compound & system & method & remark & result \\
\hline
Zn(OH)(H$_2$O)$_2$-OZn(OH)(H$_2$O)$_2$ + OH⁻ reaction in water (Zn-O cleavage, cluster model of In, Ga, Zn or Sn oxide, e.g. IGZO, ITO) & 3 further explicit waters, etchant at 1 mol/L, hydrolysis & ωB97M-V/SMD//B3LYP-D4 & this method missed its lab check; includes the metal's uptake of water; the metal may hold too few waters; forms with a further bridge, which can be much lower, were left out & ΔG of the reactant complex vs. separated reactants (25 °C) -33.7 kJ/mol; Gibbs energy of the transition state relative to the separated reactants (Zn-O forms and Zn-O breaks, 25 °C) 8.3 kJ/mol; Gibbs free energy of the product complex relative to the separated reactants at 25 °C -20.7 kJ/mol \\
the aqueous oxidation of the Si-Ge bond of SiH(GeH3)F-GeH3 (a cluster model of SiGe) by peracetic acid & 3 further explicit waters, etchant at 1 mol/L, multistep oxidation & ωB97M-V/C-PCM//B3LYP-D4 & this method missed its lab check & ΔG of the reactant complex vs. separated reactants (25 °C) 26.0 kJ/mol; ΔG$_{IM}$ relative to the sum of the isolated reactants (adduct intermediate, T = 25 °C) 48.8 kJ/mol; Gibbs energy of the second transition state relative to the separated reactants (Ge-O forms, Si-Ge breaks, O-O breaks and 2 H transfers, 25 °C) 89.4 kJ/mol; Gibbs free energy of the product complex relative to the separated reactants at 25 °C -429.0 kJ/mol \\
aqueous Si(OH)$_3$-OSiH$_3$ + HF reaction (Si–O cleavage, SiO$_2$ cluster model) & 4 further explicit waters, etchant at 1 mol/L, associative path & r2SCAN-D4/SMD//B3LYP-D4 & this method missed its lab check & ΔG of the reactant complex vs. separated reactants (25 °C) 12.4 kJ/mol; free energy of the Si–F bond-forming transition state TS1 relative to the isolated reactants at 25 °C 48.5 kJ/mol; relative free energy ΔG of the adduct IM1 at 25 °C (separated reactants taken as zero) 31.3 kJ/mol; Gibbs energy ΔG of the 2nd intermediate (addition complex) relative to the infinitely separated reactants at 25 °C 35.0 kJ/mol; Gibbs free energy of the product complex relative to the separated reactants at 25 °C 7.1 kJ/mol \\
the aqueous cleavage of the Ge-Ge bond of Ge(GeH3)(OH)2-GeH3 (a cluster model of germanium) by H3PO4 & 3 further explicit waters, etchant at 1 mol/L, associative path & PBE0-D3(BJ)/SMD//B3LYP-D4 & this method missed its lab check & ΔG of the reactant complex vs. separated reactants (25 °C) 0.4 kJ/mol; Gibbs energy of activation for TS1 measured from the separated reactants (Ge-O formation and H transfer, 25 °C) 118.3 kJ/mol; relative free energy ΔG of the adduct IM1 at 25 °C (separated reactants taken as zero) 93.8 kJ/mol; relative Gibbs energy of TS2 (Ge-Ge cleavage, 25 °C, separated reactants = 0) 133.8 kJ/mol; Gibbs free energy of the second intermediate (bond cleaved, new group on the central atom) relative to the separated reactants at 25 °C 115.6 kJ/mol; Gibbs free energy of the product complex relative to the separated reactants at 25 °C 4.5 kJ/mol \\
aqueous Si-Si bond oxidation reaction SiH(SiH$_3$)$_2$-SiH$_3$ + H$_2$SO$_5$ (cluster model of silicon) & 3 further explicit waters, etchant at 1 mol/L, its parts already together, one-step oxidation & LC-ωPBE-D3(BJ)/SMD//B3LYP-D4 & this method missed its lab check & ΔG of the reactant complex vs. separated reactants (25 °C) 34.5 kJ/mol; Gibbs energy of the transition state relative to the separated reactants (2 Si-O bonds form, Si-Si breaks, O-O breaks and 2 H transfers, 25 °C) 155.6 kJ/mol; Gibbs free energy of the product complex relative to the separated reactants at 25 °C -456.8 kJ/mol \\
the aqueous cleavage of the Ge-Si bond of Ge(SiH3)(OH)2-SiH3 (a cluster model of SiGe) by HF2⁻ & 3 further explicit waters, etchant at 1 mol/L, associative path & DLPNO-CCSD(T)/CBS//B3LYP-D4 plus ωB97M-V/SMD solvation & this method missed its lab check & ΔG of the reactant complex vs. separated reactants (25 °C) 20.0 kJ/mol; free energy of the Ge–F bond-forming transition state TS1 relative to the isolated reactants at 25 °C 51.5 kJ/mol; relative free energy ΔG of the adduct IM1 at 25 °C (separated reactants taken as zero) 36.4 kJ/mol; ΔG of TS2 vs. separated reactants (Ge–Si cleavage, 25 °C) 147.1 kJ/mol; Gibbs free energy of the second intermediate (bond cleaved, new group on the central atom) relative to the separated reactants at 25 °C 137.1 kJ/mol; Gibbs free energy of TS3 (H transfer) relative to the separated reactants at 25 °C 137.4 kJ/mol \\
aqueous GeCl$_2$(OH)-OGeH$_3$ + HF reaction (Ge–O cleavage, GeO$_2$ cluster model) & 3 further explicit waters, etchant at 1 mol/L, associative path & ωB97M-V/C-PCM//B3LYP-D4 & this method missed its lab check & ΔG of the reactant complex vs. separated reactants (25 °C) 23.3 kJ/mol; free energy of activation from the separated reactants to the first transition state at 25 °C (Ge–F bond formation with 2 hydrogen transfers) 32.5 kJ/mol; relative free energy ΔG of the adduct IM1 at 25 °C (separated reactants taken as zero) 22.0 kJ/mol; Gibbs free energy change from the isolated reactants to the second transition state (hydrogen transfer) at 25 °C 15.8 kJ/mol; Gibbs energy ΔG of the 2nd intermediate (addition complex) relative to the infinitely separated reactants at 25 °C 19.6 kJ/mol; Gibbs free energy of the product complex relative to the separated reactants at 25 °C 26.1 kJ/mol \\
aqueous Si–N cleavage of the Si(OH)$_3$-NHSiH$_3$ cluster model of SiN_x with water as the reactant and NH$_3$ as the promoter & 3 further explicit waters, etchant at 1 mol/L, associative path & ωB97M-V/SMD//B3LYP-D4 & this method missed its lab check & ΔG of the reactant complex vs. separated reactants (25 °C) 26.2 kJ/mol; free energy of the Si–O bond-forming transition state TS1 relative to the isolated reactants at 25 °C 57.2 kJ/mol; relative free energy ΔG of the adduct IM1 at 25 °C (separated reactants taken as zero) 55.0 kJ/mol; Gibbs energy ΔG of the 2nd intermediate (addition complex) relative to the infinitely separated reactants at 25 °C 43.5 kJ/mol; Gibbs free energy of TS3 (H transfer) relative to the separated reactants at 25 °C 59.1 kJ/mol; G(INT3, adduct) − G(separated reactants) at 25 °C 30.7 kJ/mol \\
the aqueous oxidation of the In-P bond of In(OH)2(H2O)-PH2 (a cluster model of InP) by H2O2 & 3 further explicit waters, etchant at 1 mol/L, multistep oxidation & PBE0-D3(BJ)/SMD//B3LYP-D4 & this method missed its lab check; includes the metal's uptake of water; the metal may hold too few waters & ΔG of the reactant complex vs. separated reactants (25 °C) -18.3 kJ/mol; Gibbs energy of the first transition state relative to the separated reactants (P-O forms, O-O breaks and 2 H transfers, 25 °C) 91.3 kJ/mol; Gibbs energy of the first intermediate relative to the separated reactants (with the bond whole and no new group other than water on the metal after the oxidant has split, 25 °C) -301.6 kJ/mol; Gibbs energy of the second intermediate relative to the separated reactants (with the bond whole and no new group other than water on the metal after the oxidant has split, 25 °C) -324.6 kJ/mol; ΔG(TS3, In–O formation) vs. separated reactants at 25 °C -309.9 kJ/mol; Gibbs energy of the third intermediate relative to the separated reactants (with the bond whole and a new group other than water on the metal after the oxidant has split, 25 °C) -325.2 kJ/mol \\
breaking of the Si-O bond in a cluster model of SiO$_2$, Si(OSiH$_3$)$_3$-OSiH$_3$, on reaction with OH⁻ in the aqueous phase & 3 further explicit waters, etchant at 1 mol/L, associative path & ωB97M-V/C-PCM//B3LYP-D4 & this method missed its lab check & ΔG of the reactant complex vs. separated reactants (25 °C) 46.6 kJ/mol; free energy of the Si–O bond-forming transition state TS1 relative to the isolated reactants at 25 °C 53.9 kJ/mol; ΔG$_{IM}$ relative to the sum of the isolated reactants (adduct intermediate, T = 25 °C) 0.5 kJ/mol; ΔG of TS2 vs. separated reactants (Si–O cleavage, 25 °C) 24.8 kJ/mol; Gibbs free energy of the product complex relative to the separated reactants at 25 °C -9.5 kJ/mol \\
breaking of the Si-N bond of the SiN_x model cluster Si(NHSiH$_3$)(NH$_2$)$_2$-NH$_2$ by the HF/H$_3$O⁺ pair in water & 3 further explicit waters, etchant at 1 mol/L, its parts already together, associative path & r2SCAN-D4/SMD//B3LYP-D4 & this method missed its lab check & ΔG of the reactant complex vs. separated reactants (25 °C) -39.0 kJ/mol; free energy of the Si–O bond-forming transition state TS1 relative to the isolated reactants at 25 °C -23.5 kJ/mol; relative free energy ΔG of the adduct IM1 at 25 °C (separated reactants taken as zero) -57.1 kJ/mol; Gibbs energy ΔG of the 2nd intermediate (addition complex) relative to the infinitely separated reactants at 25 °C -82.7 kJ/mol; Gibbs free energy of TS3 (2 H transfers) relative to the separated reactants at 25 °C -78.2 kJ/mol; G(INT3, adduct) − G(separated reactants) at 25 °C -105.5 kJ/mol \\
aqueous etch step in which acid hydrolysis with H$_3$O⁺ breaks the Si-N bond of SiF$_2$-NH in silicon nitride modeled as the ring cluster SiF$_2$NH(SiH$_2$NH)$_2$ & 3 further explicit waters, etchant at 1 mol/L, associative path & r2SCAN-D4/SMD//B3LYP-D4 & this method missed its lab check & ΔG of the reactant complex vs. separated reactants (25 °C) 34.3 kJ/mol; free energy of the Si–O bond-forming transition state TS1 relative to the isolated reactants at 25 °C 64.4 kJ/mol; relative free energy ΔG of the adduct IM1 at 25 °C (separated reactants taken as zero) 41.8 kJ/mol; Gibbs energy ΔG of the 2nd intermediate (addition complex) relative to the infinitely separated reactants at 25 °C 42.5 kJ/mol; Gibbs free energy of TS3 (2 H transfers) relative to the separated reactants at 25 °C 49.0 kJ/mol; G(INT3, adduct) − G(separated reactants) at 25 °C 15.4 kJ/mol \\
aqueous-phase reaction of H$_3$PO$_4$ with the borosilicate glass cluster model Si(OH)$_3$-OB(OH)$_3$⁻ that breaks the Si–O bond & 3 further explicit waters, etchant at 1 mol/L, associative path & LC-ωPBE-D3(BJ)/SMD//B3LYP-D4 & this method missed its lab check & ΔG of the reactant complex vs. separated reactants (25 °C) -10.1 kJ/mol; free energy of the Si–O bond-forming transition state TS1 relative to the isolated reactants at 25 °C 43.2 kJ/mol; relative free energy ΔG of the adduct IM1 at 25 °C (separated reactants taken as zero) 36.2 kJ/mol; Gibbs free energy change from the isolated reactants to the second transition state (hydrogen transfer) at 25 °C 45.3 kJ/mol; Gibbs energy ΔG of the 2nd intermediate (addition complex) relative to the infinitely separated reactants at 25 °C 19.1 kJ/mol; TS3 free energy vs. free reactants (H transfer with Si-O bond rupture, 25 °C) 29.5 kJ/mol \\
Si–N bond cleavage in SiH$_2$(NH$_2$)–NHSiH$_3$ (cluster model of H-rich nitride or polysilazane) by H$_3$PO$_4$ in aqueous solution & 3 further explicit waters, etchant at 1 mol/L, associative path & ωB97M-V/SMD//B3LYP-D4 & this method missed its lab check & ΔG of the reactant complex vs. separated reactants (25 °C) -0.1 kJ/mol; free energy of the Si–O bond-forming transition state TS1 relative to the isolated reactants at 25 °C 9.2 kJ/mol; relative free energy ΔG of the adduct IM1 at 25 °C (separated reactants taken as zero) -35.2 kJ/mol; free energy at 25 °C of the second activated complex (2 hydrogen transfers) relative to the sum of the individual reactant free energies 1.7 kJ/mol; Gibbs energy ΔG of the 2nd intermediate (addition complex) relative to the infinitely separated reactants at 25 °C -36.8 kJ/mol; Gibbs free energy of the product complex relative to the separated reactants at 25 °C -62.4 kJ/mol \\
the aqueous cleavage of the Si-N bond of Si(OSiH3)(NH2)2-NHSiH3 (a cluster model of silicon oxynitride) by F⁻ & 3 further explicit waters, etchant at 1 mol/L, associative path & r2SCAN-D4/SMD//B3LYP-D4 & this method missed its lab check & ΔG of the reactant complex vs. separated reactants (25 °C) 19.8 kJ/mol; free energy of the Si–F bond-forming transition state TS1 relative to the isolated reactants at 25 °C 46.2 kJ/mol; relative free energy ΔG of the adduct IM1 at 25 °C (separated reactants taken as zero) 20.7 kJ/mol; Gibbs energy ΔG of the 2nd intermediate (addition complex) relative to the infinitely separated reactants at 25 °C 60.3 kJ/mol; Gibbs free energy of TS3 (Si-N bond cleavage) relative to the separated reactants at 25 °C 68.2 kJ/mol; Gibbs free energy of the product complex relative to the separated reactants at 25 °C 0.5 kJ/mol \\
aqueous cleavage of the Si-N bond of Si(NH2)2(OH)-NHSiH3 (a cluster model of silicon nitride) by NH2OH (by its O) & 3 further explicit waters, etchant at 1 mol/L, associative path & ωB97M-V/SMD//B3LYP-D4 & this method missed its lab check & ΔG of the reactant complex vs. separated reactants (25 °C) 20.7 kJ/mol; free energy of the Si–O bond-forming transition state TS1 relative to the isolated reactants at 25 °C 60.2 kJ/mol; relative free energy ΔG of the adduct IM1 at 25 °C (separated reactants taken as zero) 23.2 kJ/mol; Gibbs energy ΔG of the 2nd intermediate (addition complex) relative to the infinitely separated reactants at 25 °C -6.2 kJ/mol; Gibbs free energy of TS3 (2 H transfers) relative to the separated reactants at 25 °C 57.2 kJ/mol; G(INT3, adduct) − G(separated reactants) at 25 °C 28.0 kJ/mol \\
the aqueous cleavage of the Sn-O bond of Sn(OH)3-OSn(OH)3 (a cluster model of SnO2) by water & 3 further explicit waters, in pure water, hydrolysis & ωB97M-V/C-PCM//B3LYP-D4 & this method missed its lab check; includes the metal's uptake of water; the metal may hold too few waters; forms with a further bridge, which can be much lower, were left out & ΔG of the reactant complex vs. separated reactants (25 °C) -85.1 kJ/mol; Gibbs free energy of activation for Sn–O bond cleavage at 25 °C relative to the separated reactants -35.4 kJ/mol; Gibbs free energy of the product complex relative to the separated reactants at 25 °C -33.4 kJ/mol \\
aqueous Sc(OH)F(H$_2$O)-OSc(OH)$_2$(H$_2$O) + HF reaction (Sc–O cleavage, Sc$_2$O$_3$ cluster model) & 3 further explicit waters, etchant at 1 mol/L, a path on which the metal first binds the new group & ωB97M-V/C-PCM//B3LYP-D4 & this method missed its lab check; includes the metal's uptake of water; the metal may hold too few waters; forms with a further bridge, which can be much lower, were left out & ΔG of the reactant complex vs. separated reactants (25 °C) -93.9 kJ/mol; free energy of the Sc–F bond-forming transition state TS1 relative to the isolated reactants at 25 °C -57.8 kJ/mol; Gibbs energy with respect to the infinitely separated reactants of the intermediate with the bond intact and a new group other than water coordinated to the metal at 25 °C -125.3 kJ/mol; ΔG of TS2 vs. separated reactants (Sc–O cleavage, 25 °C) -84.6 kJ/mol; Gibbs free energy of the product complex relative to the separated reactants at 25 °C -112.0 kJ/mol \\
OH⁻-induced Si–C bond scission in Si(CH$_3$)$_2$(OH)–CH$_3$ (low-k OSG cluster model) in aqueous solution & 3 further explicit waters, etchant at 1 mol/L, direct path with no adduct & ωB97M-V/SMD//B3LYP-D4 & this method missed its lab check & ΔG of the reactant complex vs. separated reactants (25 °C) 7.4 kJ/mol; Gibbs energy of the transition state relative to the separated reactants (Si-O forms, Si-C breaks and H transfer, 25 °C) 145.1 kJ/mol; Gibbs free energy of the product complex relative to the separated reactants at 25 °C -92.7 kJ/mol \\
the aqueous cleavage of the Si-N bond of Si(NH2)2F-NHSiH3 (a cluster model of silicon nitride) by HF & no further explicit waters, etchant at 1 mol/L, associative path & ωB97M-V/C-PCM//B3LYP-D4 & this method missed its lab check & ΔG of the reactant complex vs. separated reactants (25 °C) -6.1 kJ/mol; Gibbs energy of activation for TS1 measured from the separated reactants (Si-F formation and H transfer, 25 °C) 52.9 kJ/mol; ΔG$_{IM}$ relative to the sum of the isolated reactants (adduct intermediate, T = 25 °C) -36.5 kJ/mol; ΔG of TS2 vs. separated reactants (Si–N cleavage, 25 °C) -38.5 kJ/mol; Gibbs free energy of the product complex relative to the separated reactants at 25 °C -49.3 kJ/mol \\
the aqueous cleavage of the Sn-O bond of Sn(OH)3-OSn(OH)3 (a cluster model of SnO2) by F⁻ & 2 further explicit waters, etchant at 1 mol/L, a path on which the metal first binds the new group & ωB97M-V/C-PCM//B3LYP-D4 & this method missed its lab check; includes the metal's uptake of water; the metal may hold too few waters; forms with a further bridge, which can be much lower, were left out & ΔG of the reactant complex vs. separated reactants (25 °C) -87.9 kJ/mol; Gibbs energy of activation for TS1 measured from the separated reactants (Sn-F formation and H transfer, 25 °C) -74.8 kJ/mol; Gibbs energy with respect to the infinitely separated reactants of the intermediate with the bond intact and a new group other than water coordinated to the metal at 25 °C -132.5 kJ/mol; ΔG of TS2 vs. separated reactants (Sn–O cleavage, 25 °C) -83.7 kJ/mol; Gibbs free energy of the product complex relative to the separated reactants at 25 °C -91.7 kJ/mol \\
aqueous-phase attack of the HF$_2$⁻ ion that cleaves the Si–N bond of Si(NH$_2$)$_2$F-NH$_2$ (a cluster representing silicon nitride) & 3 further explicit waters, etchant at 1 mol/L, associative path & LC-ωPBE-D3(BJ)/SMD//B3LYP-D4 & this method missed its lab check & ΔG of the reactant complex vs. separated reactants (25 °C) 32.6 kJ/mol; free energy of the Si–F bond-forming transition state TS1 relative to the isolated reactants at 25 °C 41.6 kJ/mol; relative free energy ΔG of the adduct IM1 at 25 °C (separated reactants taken as zero) -29.5 kJ/mol; Gibbs energy ΔG of the 2nd intermediate (addition complex) relative to the infinitely separated reactants at 25 °C -30.2 kJ/mol; ΔG of TS2 vs. separated reactants (Si–N cleavage, 25 °C) -1.9 kJ/mol; Gibbs free energy of the product complex relative to the separated reactants at 25 °C -62.5 kJ/mol \\
F⁻ attack on a SiH(GeH$_3$)(OH)-GeH$_3$ cluster representing SiGe with Si–Ge bond rupture in aqueous medium & 3 further explicit waters, etchant at 1 mol/L, associative path & ωB97M-V/SMD//B3LYP-D4 & this method missed its lab check & ΔG of the reactant complex vs. separated reactants (25 °C) 20.9 kJ/mol; free energy of the Si–F bond-forming transition state TS1 relative to the isolated reactants at 25 °C 36.9 kJ/mol; relative free energy ΔG of the adduct IM1 at 25 °C (separated reactants taken as zero) 24.4 kJ/mol; ΔG of TS2 vs. separated reactants (Si–Ge cleavage, 25 °C) 34.8 kJ/mol; Gibbs free energy of the second intermediate (bond cleaved, new group on the central atom) relative to the separated reactants at 25 °C 26.4 kJ/mol; Gibbs free energy of TS3 (H transfer) relative to the separated reactants at 25 °C 37.3 kJ/mol \\
aqueous cleavage of the Ti-N bond of Ti(OOH)(OH)2-NHTi(OH)3 (a cluster model of titanium nitride in peroxide) by HF2⁻ & 3 further explicit waters, etchant at 1 mol/L, a path on which the metal first binds the new group & ωB97M-V/SMD//B3LYP-D4 & this method missed its lab check; includes the metal's uptake of water; the metal may hold too few waters; forms with a further bridge, which can be much lower, were left out & ΔG of the reactant complex vs. separated reactants (25 °C) 11.4 kJ/mol; Gibbs energy of activation for TS1 measured from the separated reactants (Ti-F formation and H transfer, 25 °C) 23.5 kJ/mol; Gibbs free energy of the first intermediate (bond intact, new non-water ligand on the metal) relative to the separated reactants at 25 °C -23.6 kJ/mol; Gibbs free energy change ΔG on going from the separated reactants to the second TS (Ti–F bond formation) at 25 °C -4.9 kJ/mol; G(INT2) − G(separated reactants) at 25 °C (bond intact, new non-aqua ligand on the metal) -63.1 kJ/mol; Gibbs free energy of TS3 (Ti-N bond cleavage) relative to the separated reactants at 25 °C -39.6 kJ/mol \\